First-principles data

PtSSe (Pm) / r²SCAN+D3(BJ) / formation energy: -0.48 eV/atom
KAuC2 (P4/mmm), silver atom occupying a gold lattice site, 1 in 8 / AM05 / calculated widest gap near the Fermi level: 2.028 eV / calculated gap between filled and empty levels: 2.028 eV
HfTi3Ga2 (Pmc21), (110) facet, 9.5 Å film / HSE03 / calculated band gap: 0.00 eV
YAsSe (Pnma), (010) facet, 3.9 Å film / WC (remark: doubtful: it includes the strain energy of another functional's geometry) / surface energy: 0.69 J/m2
MnPtAl (P63/mmc), (11-20) facet, 8.6 Å film / DFT (PBEsol) / work function: 4.85 eV
K2SrCr2O8 (R-3m), neutral potassium-site vacancy, 26-atom cell / DSH (remark: doubtful) / calculated widest gap near the Fermi level: 2.404 eV / calculated gap between filled and empty levels: 2.404 eV / net spin moment of the cell: 1 μB / largest spin moment on one atom: 1.060 μB
CrAl7 (Fm-3m), neutral nitrogen interstitial, 32-atom cell / DFT (r2SCAN) / density of states within about 0.4 eV of the Fermi level: 0.374 states/eV per atom / spin polarisation near the Fermi level: 2.21 % / largest spin moment on one atom: 3.243 μB
TiMo3S6Se2 (Pmm2), neutral selenium-site vacancy, 48-atom cell, from the pure elements / rVV10 / formation energy: 2.63 eV
In2Ga2P3As (Cm), Pb substituting for In (next to 4 P), 1 in 8 / rev-vdW-DF2 (remark: doubtful) / net spin moment of the cell: 0.325 μB / largest spin moment on one atom: 0.038 μB
Zr4CuC2N (R-3m), neutral zirconium-site vacancy (3-fold site), 32-atom cell, from the pure elements / MACE-MPA-0 (machine-learned potential) / formation energy: 4.09 eV
AlNb2W5 (Pm) / MS1 / density of states within about 0.4 eV of the Fermi level: 0.668 states/eV per atom
Ca5InSi2 (Fmmm), neutral silicon self-interstitial, 32-atom cell / MS0 / density of states within about 0.4 eV of the Fermi level: 0.486 states/eV per atom
ZrRh8Sb2 (Immm), (001) surface, 12.1 Å film / DFT (r2SCAN) / surface energy: 1.79 J/m2
In6Al2P5As3 (P1), Fe substituting for Al (next to 2 As and 2 P), 1 in 4 / r²SCAN+rVV10 / net spin moment of the cell: 5 μB / largest spin moment on one atom: 3.626 μB
Mg3Cd3S2Se4 (P3m1), neutral Cd-on-Mg antisite (next to 3 S and 1 Se), 36-atom cell, from the pure elements / DFT (LDA) (remark: doubtful: it includes the strain energy of another functional's geometry) / formation energy: 1.41 eV
CaNi4Sb2 (P42/mnm) / optB88-vdW / density of states within about 0.4 eV of the Fermi level: 0.891 states/eV per atom
Hf4RhAu (P4/mmm), neutral Hf vacancy (12-fold site), 24-atom cell / DFT (r2SCAN) / mean outward shift of the defect site's first shell of neighbours: -0.046 Å / largest shift of a host atom: 0.121 Å
MnHfF6 (Fm-3m), niobium atom occupying a hafnium lattice site, 1 in 4 / DFT (r2SCAN) (remark: doubtful: the run may have ended in a false, metastable or unconverged electronic or spin state) / substitution energy: 4.40 eV
Ca2Ru2O7 (I41/amd), sulfur atom occupying an oxygen lattice site (next to 4 Ca), 1 in 28 / DFT (r2SCAN) / density of states within about 0.4 eV of the Fermi level: 0.554 states/eV per atom
Ge2OF4 (Cc), neutral F vacancy (site 4 of 4), 28-atom cell, from the pure elements / rVV10 / formation energy: 3.90 eV
D022 NbAl3 (I4/mmm), platinum atom occupying a niobium lattice site, 1 in 9 / SCAN / density of states within about 0.4 eV of the Fermi level: 0.166 states/eV per atom
CdHg2S3 (I-4m2), neutral mercury-site vacancy, 30-atom cell / DFT (r2SCAN) / mean outward shift of the defect site's first shell of neighbours: -0.153 Å / largest shift of a host atom: 0.163 Å
EuHg3, thin (0001)-oriented layer, about 8 Å thick / PBEsol+SOC (remark: not the ground state) / calculated band gap: 0.00 eV
Cs2PtF4Br2 (I4/mmm) / DFT (PBEsol) / mean electron effective mass: 0.40 m_e
fergusonite YNbO4, ruthenium atom occupying a niobium lattice site, 1 in 4 / hybrid DFT (HSE06) (remark: doubtful: it includes the strain energy of another functional's geometry) / substitution energy: 7.84 eV
CaPdPtGe2 (P4/nmm) / SG4 (remark: doubtful: it includes the strain energy of another functional's geometry) / formation energy: -0.78 eV/atom
Na2BaMgP2O8 (P-3), nitrogen atom occupying an oxygen lattice site (5-fold site), 1 in 24 / hybrid DFT (HSE06) (remark: doubtful: it includes the strain energy of another functional's geometry) / substitution energy: 5.53 eV
Sc5Pd4Zn (P4/mmm), (110) surface, 9.2 Å film / r²SCAN+rVV10 (remark: doubtful) / density of states within about 0.2 eV of the Fermi level: 0.613 states/eV per atom
Ag2Ga2STe3 (C2), phosphorus atom occupying a tellurium lattice site (site 1 of 2), 1 in 12 / optPBE-vdW (remark: doubtful: it includes the strain energy of another functional's geometry) / substitution energy: 0.91 eV
Sc2RuIr (Fm-3m), (110) facet, 6.7 Å film / PET-MAD-S 1.6 (machine-learned potential) / surface energy: 2.34 J/m2
Y2Ru3CoSi4 (P-4m2) / DFT (r2SCAN) / density of states within about 0.4 eV of the Fermi level: 0.445 states/eV per atom
RbTlS (C2/m), (110) facet, 16.8 Å film / PET-OMat-S+D3(BJ) (machine-learned potential) / surface energy: 0.27 J/m2